{"compound": "IrBrCl2", "space_group": "C2/m", "method": "r2SCAN+rVV10", "occupation n_5d per Ir atom": 7.5, "band center ε_5d − E_VBM of occupied Ir states [eV]": -2.51, "occupation n_4p per Br atom": 5.2, "band center ε_4p − E_VBM of occupied Br states [eV]": -3.39, "occupation n_3p per Cl atom": 5.3, "band center ε_3p − E_VBM of occupied Cl states [eV]": -4.03}
{"compound": "Cu3FeTi8", "space_group": "P4/mmm", "method": "DFT (r2SCAN)", "occupation n_3d per Ti atom": 3.0, "centroid of the occupied Ti 3d PDOS (EF = 0) [eV]": -1.41, "occupation n_3d per Fe atom": 7.0, "centroid of the occupied Fe 3d PDOS (EF = 0) [eV]": -1.82, "occupation n_3d per Cu atom": 9.7, "centroid of the occupied Cu 3d PDOS (EF = 0) [eV]": -3.51}
{"compound": "Sn3Ba14As12", "space_group": "R3", "method": "r2SCAN+rVV10", "occupation n_5p per Ba atom": 6.0, "band center ε_5p − E_VBM of occupied Ba states [eV]": -13.21, "occupation n_5s per Sn atom": 1.5, "band center ε_5s − E_VBM of occupied Sn states [eV]": -7.20, "occupation n_5p per Sn atom": 2.5, "occupation n_4s per As atom": 1.8}
{"compound": "IrBaGe", "space_group": "P213", "method": "DFT (r2SCAN)", "occupation n_4p per Ge atom": 3.1, "centroid of the occupied Ge 4p PDOS (EF = 0) [eV]": -2.94}